DFT results

Formula; Theory; Remark; Log10 of the tunnelling current at breakdown [A/cm²]
AlP region 0.7 µm thick with a doping level of 1 × 10¹⁵ cm⁻³; VASP (mBJ); an upper limit; -20